Computed values

Within r2SCAN+rVV10, Na2La2PaSe6 [C2/m] is found to have a net magnetic moment μ of 0.1 μB per atom.

BaSr2Fe2N4 [Immm] was studied in r²SCAN, where its net magnetic moment μ equals 0.0 μB per atom.

Within r2SCAN+rVV10, TaC10N2H10Cl4 [C2/m] is found to have a net magnetic moment μ of 0.0 μB per atom.

KFeAlF6 [C2/c] was studied in r2SCAN+U, where its net magnetic moment μ equals 0.4 μB per atom.